Simulation summary

Task: estimate the r²SCAN+rVV10 result for Ni10PbSiAs2 [I4/mmm] (remark: doubtful: the cell and its end members may not have kept one structure).
Answer: energy of mixing from Ni5PbAs and Ni5SiAs in the P4/mmm structure 23.04 meV/atom